crystal, case, functional, remark, total spin magnetic moment of the cell [μ_B], maximum local spin moment [μ_B]
graţianite (Bi2MnS4), "neutral missing Bi atom (VBi) (7-fold site), 28-atom cell", r2SCAN+rVV10, not the ground state, 17, 4.424